Computed values

CuPt-ordered InP0.5As0.5 (space group R3m, rhombohedral), uniaxial strain ε = -1% along [0001] | GFN1-xTB (tight binding) (remark: without LO-TO splitting) | top optical phonon: 328 cm⁻¹
MnBaPAs (space group I4/mmm, tetragonal), +0.8% biaxial strain parallel to (110) | PBEsol | lattice constant a: 3.927 Å | lattice constant c: 23.27 Å | density: 5.519 g/cm³ | mean distance to the nearest neighbour: 2.693 Å | shortest distance from Ba to its first shell of neighbours: 3.325 Å | longest distance from Ba to its first shell of neighbours: 3.927 Å
Zn6S5Te (space group Cm, monoclinic) | Stillinger-Weber (force field) | lowest optical phonon at the zone centre (negative if imaginary): 71.94 cm⁻¹
Ba3Si6N2O12 (space group P-3, trigonal) | PBEsol | mean electron mass: 0.47 electron masses